Calculated properties

Within PET-OMAD-S (machine-learned potential), Mg1 Rh1 Sc1 Sn1 in F-43m, #216 is found to have an incompressibility of 99 GPa. Within PET-OMAD-S (machine-learned potential), Rh1 Sc1 Ti1 in P-62m, #189 is found to have an incompressibility of 119 GPa. Within hybrid DFT (HSE06), Nb1 Ru5 in P-62m, #189 is found to have an incompressibility of 318 GPa. Within DFT (PBEsol), Ge2 Mg1 O6 Ru1 in C2/m, #12 is found to have an incompressibility of 105 GPa. Al1 Pt2 Y1 in P6_3/mmc, #194 was studied in PET-OMat-S (machine-learned potential), where its incompressibility equals 125 GPa. ZrTiCu in P4/nmm was studied in hybrid DFT (HSE06), where its incompressibility equals 118 GPa. Hg1 K1 Sb1 Sr1 in F-43m, #216 was studied in DFT (PBEsol), where its incompressibility equals 28 GPa. Within PET-OMAD-S (machine-learned potential), Ba1 Se2 Te1 in P4mm, #99 is found to have an incompressibility of 37 GPa. Pd2 Pt1 Sc1 in P4/mmm, #123 was studied in HISS, where its incompressibility equals 173 GPa. Within DFT (PBEsol), ordered In0.2Ga0.6Al0.2P in R3m, #160 is found to have an incompressibility of 80 GPa. Within optPBE-vdW, Ag1 La1 Mg2 in F-43m, #216 is found to have an incompressibility of 45 GPa. Within DFT (PBEsol), Al3As2Sb in P3m1 is found to have an incompressibility of 64 GPa. Co2 Ge2 Zr1 in I4/mmm, #139 was studied in hybrid DFT (HSE06), where its incompressibility equals 183 GPa. Within HISS, Ca2 O6 Sn1 Ti1 in Fm-3m, #225 is found to have an incompressibility of 199 GPa. Within DFT (r2SCAN), B19 MoRh is found to have an incompressibility of 287 GPa. Be1 S3 Zn2 in P3m1, #156 was studied in DFT (PBEsol), where its incompressibility equals 84 GPa.